First-principles data

- diffusion of the pair of substitutional Cu and a vacancy on Ta sites along the (11-22) twin boundary in WC-type TaN: r2SCAN (remark: not checked against measurements; not relaxed in its magnetic state) energy of the defect at the boundary minus that of the same defect in bulk TaN -3.47 eV